HSE06 predicts that Cs2LuCuBr6 (space group Fm-3m) has a computed bandgap energy of 3.74 eV. r2SCAN gives VO2F (space group Pna21) a mean atomic volume of 12.3 Å3/atom. PBEsol gives Li3Al (space group I4/mmm) a theoretical density of 1.20 g/cc and a density of states at the Fermi level of 0.38 per eV per atom. r2SCAN gives Ni5O2(OH)6 (space group Im-3m) a theoretical density of 5.05 g/cc, an energy relative to competing phases of 125 meV/atom and an atomisation energy per atom of 4.15 eV atom⁻¹. r2SCAN predicts that Au2CuAl (space group Fm-3m) has a mean atomic volume of 15.1 Å3/atom. r2SCAN predicts that Li4Pd2As (space group R-3m) has a magnetization M of 0.00 μB/atom. r2SCAN predicts that La5Mg (space group Cmmm) has an E_f of -0.01 eV atom⁻¹. r2SCAN gives HfTiH3 (space group R3m) a theoretical density of 8.19 g/cc, an atomisation energy per atom of 4.09 eV atom⁻¹ and a density of states at the Fermi level of 0.385 per eV per atom. r2SCAN gives potassium tetrachloroiodate(III) (space group P4/mcc) a theoretical density of 2.52 g/cc, an energy relative to competing phases of 52 meV/atom and an atomisation energy per atom of 2.16 eV atom⁻¹. DD-r2SCANH with spin-orbit coupling gives KSn2Ta3O10 (space group P4/mmm) a computed bandgap energy of 3.16 eV. PBE gives NaIn2Pb (space group P4/mmm) a theoretical density of 6.89 g/cc, an energy relative to competing phases of 3 meV/atom, an atomisation energy per atom of 2.26 eV atom⁻¹ and a density of states at the Fermi level of 0.40 per eV per atom. at 0 K, r2SCAN+rVV10 predicts that irarsite (IrAsS) (space group P2_13) has a largest linear electro-optic coefficient at constant strain of 0.11 pm/V, a maximum n³r (clamped) of 5.6 pm/V and a best-direction ratio of clamped n³r to the dielectric constant along the field of 0.33 pm/V. PBEsol predicts that NaHf3N4 (space group R-3m) has a 300 K nanowire resistivity for a square cross section 8 nm on a side of 92.7 μΩ-cm. r2SCAN+D4 predicts that nitronium nitrate (N2O5) (space group P63/mmc) has a computed bandgap energy of 1.58 eV. r2SCAN+D4 predicts that TiMoTe (space group P4/nmm) has a magnetization M of 0.00 μB/atom. r2SCAN+rVV10 gives LaPrCl6 (space group P-6) (remark: 4f moments left out) a magnetization M of 0.00 μB/atom. r2SCAN gives Er4YAl15 (space group R-3m) a mean atomic volume of 18.8 Å3/atom. r2SCAN predicts that Ca3Zn3W2O12 (space group Ia-3d) has a mean atomic volume of 12.3 Å3/atom. r2SCAN predicts that LiTiPt2 (space group Fm-3m) has an E_f of -0.88 eV atom⁻¹. PBE gives Li3Hg (space group P6_3/mmc) (wavelength: 300, thickness: 10) a C* (CIE L*C*h) of 2, a total solar absorptance of a smooth, flat surface of 14 %, a luminous transmittance T_lum at a film thickness of 10 nm of 46 % and a width of the photon-energy interval showing hyperbolic behaviour of 0.00 eV. r2SCAN+rVV10 predicts that NaLiZnTe2 (space group I-4m2) has a magnetization M of 0.00 μB/atom. r2SCAN gives BaAu2H4 (space group P6/mmm) an E_f of -0.34 eV atom⁻¹. r2SCAN gives Na5As2H (space group Cmc2_1) a computed bandgap energy of 0.86 eV. r2SCAN gives Ni2CdIn8 (space group Cmmm) a theoretical density of 6.94 g/cc, an atomisation energy per atom of 2.76 eV atom⁻¹ and a density of states at the Fermi level of 0.19 per eV per atom.